Al2C3N6 [R-3c, No. 167], Al_i center by DD-RSH-CAM → transition level above valence band (+3/+1) 3.02 eV, transition level below conduction band (+3/+1) 2.53 eV, transition level above valence band (+1/-1) 3.79 eV, transition level below conduction band (+1/-1) 1.77 eV, transition level above valence band (-1/-3) 4.49 eV, transition level below conduction band (-1/-3) 1.07 eV
KDyS2 [R-3m], Ba on K's site by r²SCAN+rVV10 with HSE06 band edges (remark: 4f levels left out) → transition level above valence band (+1/0) 3.15 eV, transition level below conduction band (+1/0) 0.06 eV
CaZrSi2O7 [C2], La on Ca's site by r²SCAN with HSE06 band edges (remark: further charges may be stable) → transition level above valence band (+1/0) 5.12 eV, transition level below conduction band (+1/0) 1.47 eV
chalcopyrite CdSiAs2, Cd_As center by DD-RSH-CAM → transition level above valence band (+1/0) 1.03 eV, transition level below conduction band (+1/0) 0.48 eV, transition level above valence band (0/-1) 1.19 eV, transition level below conduction band (0/-1) 0.32 eV
monoclinic ScSr2SbO6, Sb_Sc center by HSE06 (remark: further charges may be stable) → transition level above valence band (+2/0) 3.35 eV, transition level below conduction band (+2/0) 2.35 eV
Na2Li(NH2)3 [P42/m], interstitial Li by DD-RSH-CAM → transition level above valence band (+1/0) 6.17 eV, transition level below conduction band (+1/0) 0.03 eV
ordered CdSn0.5Si0.5P2 [I-4, No. 82], V_Si center by r²SCAN with HSE06 band edges → transition level above valence band (-1/-2) 1.74 eV, transition level below conduction band (-1/-2) 0.22 eV
In2BaSe4 [Fddd, No. 70], In_Ba center, site 8a at 0.12 0.12 0.12 by DD-RSH-CAM → transition level above valence band (+1/0) 1.42 eV, transition level below conduction band (+1/0) 1.79 eV, transition level above valence band (0/-1) 1.65 eV, transition level below conduction band (0/-1) 1.56 eV
AlN [F-43m, No. 216], Si_N center by HSE06 (remark: further charges may be stable) → transition level above valence band (+3/+2) 1.31 eV, transition level below conduction band (+3/+2) 3.24 eV, transition level above valence band (+2/+1) 1.49 eV, transition level below conduction band (+2/+1) 3.06 eV, transition level above valence band (+1/0) 2.25 eV, transition level below conduction band (+1/0) 2.30 eV [experiment: AlN (P63mc): defect level below the conduction band = 200 meV (for Si, donor, activation energy, approximate), defect level below the conduction band = 0.32 eV (for Si, donor, activation energy, Hall effect)]
Al2GaN3 [Cm, No. 8], V_Ga center, site 2a at 0.33 0 0.66 by HSE06 → transition level above valence band (0/-1) 1.89 eV, transition level below conduction band (0/-1) 2.79 eV, transition level above valence band (-1/-2) 2.25 eV, transition level below conduction band (-1/-2) 2.43 eV, transition level above valence band (-2/-3) 2.86 eV, transition level below conduction band (-2/-3) 1.82 eV
zinc-blende GaP, O_P–V_Ga by HSE06 → transition level above valence band (0/-1) 0.54 eV, transition level below conduction band (0/-1) 1.69 eV, transition level above valence band (-1/-2) 0.80 eV, transition level below conduction band (-1/-2) 1.44 eV
4H-SiC [P6_3mc, No. 186], C-site vanadium, site 2a at 0 0 0.19 by DD-RSH-CAM → transition level above valence band (+2/+1) 1.36 eV, transition level below conduction band (+2/+1) 2.00 eV, transition level above valence band (+1/0) 2.04 eV, transition level below conduction band (+1/0) 1.32 eV [experiment: SiC (4H, P63mc): defect level above the valence band = 1.4 eV (for V, donor), defect level below the conduction band = 1.42 eV (for V, donor, Hall effect)]
MgZn3Se4 [P-43m], Se vacancy by DD-RSH-CAM → transition level above valence band (+2/0) 1.97 eV, transition level below conduction band (+2/0) 1.37 eV, transition level above valence band (0/-1) 3.22 eV, transition level below conduction band (0/-1) 0.12 eV
Ga2Na2GeO6 [C2/m, No. 12], V_O center, site 8j at 0.22 0.16 0.69 by DD-RSH-CAM (remark: further charges may be stable) → transition level above valence band (+2/+1) 4.60 eV, transition level below conduction band (+2/+1) 2.57 eV, transition level above valence band (+1/0) 4.80 eV, transition level below conduction band (+1/0) 2.37 eV
diamond (C), Be_C–Be_C by r2SCAN → transition level above valence band (+1/0) -0.03 eV, transition level above valence band (0/-1) 0.81 eV, transition level above valence band (-1/-2) 1.41 eV
α-Al2O3, Ge_Al–Mg_Al by HSE06 (remark: some electrons of Ge_Al–Mg_Al(-3) may be the host's own; some electrons of Ge_Al–Mg_Al(-4) may be the host's own) → transition level above valence band (-3/-4) 8.09 eV, transition level below conduction band (-3/-4) 0.02 eV